crystal  space group  system  theory  remark  ¹⁷⁷Hf isotropic hyperfine parameter a$_{iso}$ [MHz]  ¹⁷⁷Hf anisotropic hyperfine parameter b (A∥ = a + 2b) [MHz]
monoclinic HfO$_2$  -  W$_\text{i}$, charge +1, spin 1/2, about C1 symmetry, nucleus: Hf with 7 O at 2.04 to 2.26 Å, 4.94 Å from the atom with the most spin  r²SCAN on HSE06 geometries  hardly checked against measurements for such a metal; the isotropic part lacks core polarization  18.5  0.98
HfSiO$_4$  I4$_1$/amd  Si$_\text{Hf}$, charge -1, spin 1/2, about C1 symmetry, nucleus: Hf with 8 O at 2.07 to 2.27 Å, 6.85 Å from the atom with the most spin  DD-PBE0 on HSE06 geometries  the isotropic part lacks core polarization  2.20  0.12
HfZrO$_4$  Pc  N$_\text{O}$, polar orthorhombic phase, Hf and Zr in alternate (001) planes, charge +2, spin 1/2, on the O site with 2 Hf and 1 Zr at a mean 2.11 Å, about C1 symmetry, nucleus: Hf with 6 O at 1.99 to 2.29 Å and 1 N at 2.10 Å, 2.1 Å from the atom with the most spin  PBEsol on HSE06 geometries  the isotropic part lacks core polarization  -13.8  2.19